Simulation summary

amorphous SiO2 with 4.1 OH per 100 Å² of surface, tetrakis(dimethylamido)zirconium adsorbed on a full inhibitor layer of acetic acid (bound by AcOH + OH* → C2H3O2* + H2O; 3.4 per nm²), less one molecule per cell,, 1.45 nm² cell, gas at 10 Pa
functional: transition-state theory on ωB97M-V//r2SCAN+rVV10
remark: not checked against measurements; one patch of a glass that a learned potential made; the slab has a lower form; with estimated vibrations
log10 of the equilibrium fractional coverage by the intact molecule, ignoring reactions (250 °C): -8.8

clean Ru(0001) surface, (benzene)(1,3-cyclohexadiene)ruthenium adsorbed on a full inhibitor layer of (dimethylamino)trimethylsilane (bound by SiMe3(NMe2) → SiC5H14N* + ½ H2; 1.9 per nm²), less one molecule per cell,, 1.57 nm² cell, gas at 10 Pa
functional: transition-state theory on optB88-vdW//r2SCAN+rVV10
remark: not checked against measurements; with estimated vibrations
log10 of the equilibrium fractional coverage by the intact molecule, ignoring reactions (250 °C): 0.0

amorphous Si3N4, surface groups: 4.3 NH2/nm² + 4.3 NH/nm², 1-hexyne adsorbed, 1.16 nm² cell, gas at 10 Pa
functional: transition-state theory on optB88-vdW//r2SCAN+rVV10
remark: not checked against measurements; one patch of a glass that a learned potential made; the slab has a lower form
log10 of the equilibrium fractional coverage by the intact molecule, ignoring reactions (250 °C): -5.4

amorphous Al2O3 with 7.2 OH per nm², MoF6 adsorbed on a full inhibitor layer of (dimethylamino)trimethylsilane (bound by SiMe3(NMe2) + H* → SiC3H9* + C2H7N; 2.7 per nm²), 1.11 nm² cell, gas at 10 Pa
functional: transition-state theory on optB88-vdW//r2SCAN+rVV10
remark: not checked against measurements; one patch of a glass that a learned potential made; the slab has a lower form; with estimated vibrations
log10 of the equilibrium fractional coverage by the intact molecule, ignoring reactions (400 °C): -7.5

bare TiN(100), MoCl5 adsorbed on a full inhibitor layer of benzenethiol (bound by PhSH → C6H5S* + ½ H2; 2.8 per nm²), 1.78 nm² cell, gas at 10 Pa
functional: transition-state theory on r2SCAN+rVV10
remark: not checked against measurements; with estimated vibrations
log10 of the equilibrium fractional coverage by the intact molecule, ignoring reactions (400 °C): 0.0

amorphous HfO2 with 6.7 OH per 100 Å² of surface, tetrakis(dimethylamido)hafnium adsorbed on a full inhibitor layer of pyrrole (bound by pyrrole + OH* → C4H4N* + H2O; 3.3 per nm²), 1.19 nm² cell, gas at 10 Pa
functional: transition-state theory on r2SCAN+rVV10
remark: not checked against measurements; one patch of a glass that a learned potential made; with estimated vibrations
log10 of the equilibrium fractional coverage by the intact molecule, ignoring reactions (250 °C): -6.7

clean Cu(111) surface, bis(ethylcyclopentadienyl)ruthenium adsorbed on a full inhibitor layer of pivalic acid (bound by tBuCOOH → C5H9O2* + ½ H2; 3.4 per nm²), less one molecule per cell,, 1.48 nm² cell, gas at 10 Pa
functional: transition-state theory on rev-vdW-DF2//r2SCAN+rVV10
remark: not checked against measurements; the inhibitors move aside, over an unknown barrier; with estimated vibrations
log10 of the equilibrium fractional coverage by the intact molecule, ignoring reactions (250 °C): -11.5

clean W(110) surface, MoOCl4 adsorbed on a full inhibitor layer of aniline (bound by aniline → C6H6N* + ½ H2; 2.0 per nm²), 1.48 nm² cell, gas at 10 Pa
functional: transition-state theory on rev-vdW-DF2//r2SCAN+rVV10
remark: not checked against measurements; with estimated vibrations
log10 of the equilibrium fractional coverage by the intact molecule, ignoring reactions (400 °C): 0.0